Q: What does HSE06 give for a free-standing 2D crystal of HfZrTi2Se8?
A: The alloy formation energy referenced to the corresponding HfTiSe4 and ZrTiSe4 sheets is 0.232 meV atom⁻¹.

Task: estimate the PBEsol result for tetragonal TiNbGe (P4/nmm) (remark: without LO-TO splitting).
Answer: top zone-centre optical mode 377 cm-1

Task: estimate the r²SCAN result for Al substituting for Mg in MgLaNi2P2 (P-3m1) (1 in 4).
Answer: unit-cell parameter a 3.978 Å, c 6.930 Å, ⟨dNN⟩ (dopant site, 12-fold coordination) 2.598 Å and volume change per atom -1.110 %

Task: estimate the GAM result for K substituting for Ba in Ba2IrCuO6 (I4/m) (1 in 6) (remark: not the ground state).
Answer: D(E) averaged from about 0.4 eV below to about 0.4 eV above EF 0.702 states/eV per atom, spin polarization P close to the Fermi level 3.55 %, total spin moment ms of the cell 3.826 μ_B and largest local magnetic moment (spin contribution) 1.235 μ_B

Task: estimate the PET-OMAD-S (machine-learned potential) result for Hf2TiMoN2 (Amm2).
Answer: Hill shear modulus 115.2 GPa, polycrystalline Young's modulus (Hill) 293.7 GPa, νH 0.275, longitudinal sound velocity vl (polycrystalline) 5.845 km s⁻¹, transverse wave speed cT in a polycrystalline solid 3.256 km s⁻¹ and elastic Debye temperature θD 453.6 K

Task: estimate the PBEsol result for trigonal InAl3N2P2 (11-20) (P3m1) (slab thickness = 8.8 Å).
Answer: EA 4.26 eV

Task: estimate the r²SCAN result for a neutral Rh vacancy (4-fold site) in CaRh2Ge2 (P4/nmm) (30-atom cell, from the pure elements).
Answer: E_form 1.85 eV

In the lab, CaSiO3 (P-1) shows a formation enthalpy of -1630 kJ/mol (wollastonite, 298 K, derived from reaction equilibria, phase equilibrium experiments).
Task: estimate the HSE06 result for breyite (monocalcium silicate) (P-1).
Answer: ΔHf -3.12 eV/atom

Task: estimate the r2SCAN0 result for tellurium at the bromine position (3-fold site) in monoclinic Li2CaBr4 (C2/m) (on 1 of 20 sublattice sites).
Answer: calculated occupied-unoccupied gap 2.804 eV, total spin moment ms of the cell 1 μ_B and largest local magnetic moment (spin contribution) 0.603 μ_B

Task: estimate the LDA result for a neutral silver monovacancy (site 5 of 7) in orthorhombic Ag14SnGe (Amm2) (relative to the pure elements, supercell of 32 atoms) (remark: doubtful: it includes the strain energy of another functional's geometry).
Answer: E_form 1.30 eV

Q: What does PBEsol give for monoclinic CdZn3S2Se2 (0 1 0) (Cm) (slab thickness = 4.0 Å)?
A: The ionization energy is 5.90 eV.

Q: What does HSE06+D3(BJ) give for nitrogen at the sulfur position (site 5 of 10) in triclinic Ta2NbMo2S10 (P1) (on 1 of 20 sublattice sites)?
A: The D(E) averaged from about 0.4 eV below to about 0.4 eV above EF is 0.207 states/eV per atom.